Computed values

Tm3Mn3B in I41/amd
functional: DFT-PBE
ΔH_f: 0.09 eV/atom

Co1 Ir2 Pd1 Y2 in C2/m
functional: DFT-HSE06
remark: not the ground state
ΔH_f: -0.81 eV/atom

Si1 W1 in P4/nmm
functional: SCAN
remark: doubtful: it includes the strain energy of another functional's geometry
ΔH_f: -0.18 eV/atom

Ti4Ga2Sn5Ge in Cm
functional: DFT-PBEsol
ΔH_f: -0.34 eV/atom

Mg2 Pd1 Sr1 in Cmcm
functional: MS-B86bl
remark: doubtful: it includes the strain energy of another functional's geometry
ΔH_f: -0.43 eV/atom

F2 O1 in P42/mnm
functional: RPA@r2SCAN
ΔH_f: 0.78 eV/atom

Ag2 Ga1 Sb1 Se4 in Cmme
functional: PET-MAD-S 1.6 (machine-learned potential)
ΔH_f: -0.25 eV/atom

Cu1 Pt1 Sc1 Tl1 in F-43m
functional: PET-OMat-S (machine-learned potential)
ΔH_f: -0.41 eV/atom

Co3 Mo1 Ni3 Ta1 in Amm2
functional: DFT-r2SCAN
ΔH_f: -0.07 eV/atom

Nb10Mo in C2/m
functional: DFT-HSE06
ΔH_f: -0.02 eV/atom

C3H6O in P21/c
functional: r2SCAN+D3(BJ)
ΔH_f: -0.33 eV/atom

C6 Nb1 Si4 W1 in P3m1
functional: DFT-PBEsol
ΔH_f: 0.08 eV/atom

Mg1 Pb3 Se3 Te1 in Pmm2
functional: SCAN
ΔH_f: -0.66 eV/atom

Zr3O5 in C2/c
functional: MACE-MPA-0 (machine-learned potential)
ΔH_f: -3.16 eV/atom

C2H6Se6 in P21/c
functional: SevenNet-0 (machine-learned potential)
remark: doubtful: it includes the strain energy of another functional's geometry
ΔH_f: 0.17 eV/atom

Ag1 Ga2 Zn1 in Cmcm
functional: DFT-r2SCAN
ΔH_f: 0.11 eV/atom

Nb1 S1 Se1 in P-3m1, ordered P-3m1 structure with 38% unlike-atom pairs
functional: MACE-MPA-0 (machine-learned potential)
remark: doubtful: it includes the strain energy of another functional's geometry
ΔH_f: -0.90 eV/atom

Pb5 S2 Se2 Te1 in Immm
functional: PET-OMat-S (machine-learned potential)
ΔH_f: -0.50 eV/atom

Hg4 Mg3 Se7 in R3m, ordered R3m structure with 29% unlike-atom pairs
functional: DFT-PBEsol
ΔH_f: -0.63 eV/atom

Ge2 Mg2 S3 Te1 in Cm
functional: DFT-r2SCAN
remark: doubtful: it includes the strain energy of another functional's geometry
ΔH_f: -0.74 eV/atom

ScSiSe3 in P-31m
functional: rVV10
ΔH_f: -1.02 eV/atom

Co1 Ni2 Si1 in F-43m
functional: DFT (LDA)
remark: doubtful: it includes the strain energy of another functional's geometry
ΔH_f: -0.38 eV/atom

MoReTe4 in Pmmn
functional: r2SCAN+rVV10
ΔH_f: -0.08 eV/atom

Au4 K4 Pb1 Sn1 in C2
functional: MS-PBEl
remark: doubtful: it includes the strain energy of another functional's geometry
ΔH_f: -0.29 eV/atom

Au7 Cu1 Pd1 in P-31m
functional: DFT-r2SCAN
ΔH_f: -0.03 eV/atom

Bi2 O4 Zn1 in C2/m
functional: DFT-PBEsol
ΔH_f: -1.15 eV/atom

Ca1 S2 Sn1 in P4/nmm, initial space group: Pmn21
functional: PET-OMat-S (machine-learned potential)
ΔH_f: -1.28 eV/atom

C5 Hf2 Nb2 W1 in R3m, ordered R3m structure with 30% unlike-atom pairs
functional: DFT-PBEsol
ΔH_f: -0.66 eV/atom

Ge1 Hf3 Si1 Ta1 in Aem2
functional: DFT-HSE06
remark: doubtful: it includes the strain energy of another functional's geometry
ΔH_f: -0.72 eV/atom

Be4 Cd1 S3 Te2 in Imm2
functional: DFT-r2SCAN
ΔH_f: -0.74 eV/atom

As2 Cd1 Ge1 in Amm2
functional: DFT-HSE06
remark: doubtful: it includes the strain energy of another functional's geometry
ΔH_f: -0.04 eV/atom
measured: As2 Cd1 Ge1 (I-42d): formation enthalpy = -64.8 kJ/mol

La1 Os1 Ru1 Si2 in I-4m2
functional: DFT-PBEsol
ΔH_f: -0.80 eV/atom